Zr₂AsSe₂ in R3̄m
functional: r2SCAN+rVV10
formation energy per atom: -1.5 eV/atom

LaRhC₂ in P4₁
functional: DFT (r2SCAN)
formation energy per atom: -0.5 eV/atom

TbAuIn in P6̄2m
functional: DFT-PBE
remark: 4f moments left out
net magnetization: 0.0 Bohr magnetons per atom

NbS in Pnma, no spin
functional: DFT (r2SCAN)
shear modulus: 79 GPa
Young's modulus (Y): 197 GPa

K₂Co₂O₅ in R32
functional: r2SCAN+U
highest magnetic moment on any atom: 2.79 Bohr magnetons
magnetization: 0.00 T
E(lowest non-FM order) − E(FM): -440 meV per magnetic atom

ZrMnPd2 in Fm-3m
functional: DFT (r2SCAN)
shear modulus: 31 GPa
Young's modulus (Y): 87 GPa

Rb3As7 in Cm
functional: hybrid DFT (HSE06)
calculated bandgap: 2.0 eV

EuRh₂Sn in Cmcm
functional: DFT-PBE
calculated bandgap: 0.0 eV

Na₆Mg₇ in P6/mmm, without spin polarization
functional: DFT (r2SCAN)
formation energy per atom: 0.2 eV/atom

europium oxyiodide in P4/nmm
functional: DFT (r2SCAN)
formation energy per atom: -2.5 eV/atom

D022-Mn₃Ga
functional: DFT (r2SCAN)
formation energy per atom: -0.2 eV/atom

chalcopyrite CuInSe2 in I-42d
functional: r2SCAN+rVV10
net magnetization: 0.0 Bohr magnetons per atom